## ZnCd3S2TeSe (Pm, #6), 1/1 superlattice
PET-MAD-S 1.6 (machine-learned potential) results
K0: 53 GPa

## Zn2Cd4Se3S3 (Pm, #6), 1/1 superlattice
Stillinger-Weber (force field) results
K0: 65 GPa

## AlLuYLaO6 (R3, #146), 1/1 superlattice
SevenNet-0 (machine-learned potential) results
K0: 145 GPa

## Pd2SiGe (Pmc2_1, #26), 1/1 superlattice
PET-OMAD-S (machine-learned potential) results
K0: 147 GPa

## SnGePAs (Cm)
PET-OMat-S (machine-learned potential) results
K0: 52 GPa

## HfZrTi2Si2Ge2 (Pm), 1 + 1 superlattice
PET-OMAD-S (machine-learned potential) results
K0: 135 GPa

## LiAgGa2O4 (P3m1), 1 + 1 superlattice
SevenNet-0 (machine-learned potential) results
K0: 90 GPa

## Sr2HfTaO6 (P4/mmm), 1 + 1 superlattice
MACE-MPA-0 (machine-learned potential) results
K0: 165 GPa

## Rh2YLaAs2 (Pmm2, #25), 2/2 superlattice
PET-OMat-S (machine-learned potential) results
K0: 107 GPa

## PbAg (P4/nmm, #129), 2/2 superlattice
EAM (force field) results
K0: 59 GPa

## Sc4AlGaN6 (Pmmm), 1 + 1 superlattice
PET-MAD-S 1.6+D3(BJ) (machine-learned potential) results
K0: 212 GPa

## AlCrNbC (P6_3mc, #186)
PET-OMat-S (machine-learned potential) results
K0: 155 GPa

## Sn2CuCoAg4 (Pm, #6), 1/1 superlattice
PET-OMat-S (machine-learned potential) results
K0: 82 GPa

## Ga6P5As (Cm)
MACE-MPA-0+D3(BJ) (machine-learned potential) results
K0: 84 GPa

## Li2CuHgSb2 (P3m1), 1 + 1 superlattice
PBEsol results
K0: 56 GPa

## Fe2CoNiB4 (Pm), 1 + 1 superlattice
MACE-MPA-0 (machine-learned potential) results
K0: 250 GPa

## CoFe2Mn (P-6m2, #187)
MEAM (force field) results
K0: 178 GPa

## VLi2S2 (Fmm2, #42)
SevenNet-l3i5 (machine-learned potential) results
K0: 41 GPa

## ScGaAlN3 (I4mm)
PET-OMat-S (machine-learned potential) results
K0: 210 GPa

## NiCoTe4 (P-3m1, #164), 1/1 superlattice
AM05 results
K0: 60 GPa

## NiFeSeTe (P3m1, #156), 1/1 superlattice
PET-OMat-S (machine-learned potential) results
K0: 72 GPa

## Ni7Si4 (P-6m2)
MACE-MPA-0 (machine-learned potential) results
K0: 180 GPa

## Au2PtPd (P-6m2, #187), 1/1 superlattice
EAM (force field) results
K0: 190 GPa

## Li2Ag4SnGe (P4/nmm), 2 + 2 superlattice
PET-OMat-S (machine-learned potential) results
K0: 62 GPa